DFT results

[HISS] FeBi2F8 (space group C2/m), (010) surface, 11.0 Å film: largest on-site spin moment = 3.601 μB
[DFT-PBEsol] tetragonal TiNi9Zn2 (space group P4/mmm, #123), neutral missing zinc atom (v_Zn), 48-atom cell, from the pure elements: formation energy = 2.60 eV
[r2SCAN+D3(BJ)] monoclinic Hf3S3Se2Te (space group Cm, #8), freestanding sheet, 2 layers (remark: doubtful): ionization potential (IP) = 5.26 eV
[DFT-r2SCAN] rhombohedral VMo4 (space group R-3m, #166), (0001) surface, 17.9 Å film: specific surface energy = 3.33 J m-2